{"formula": "O-covered Os(0001) under a strain of +2%", "xc": "the mean of r2SCAN and BEEF-vdW", "incremental adsorption energy of O from 1/2 to 1 ML coverage [eV]": -1.60, "swap energy of the two topmost layers of the oxygen-covered surface [eV atom⁻¹]": 0.00}